Calculated properties

HSE06 hybrid DFT gives Sr2Sb2O2S3 (C2/m) a mean radius of the first coordination shell around the antimony site of 1.939 angstrom.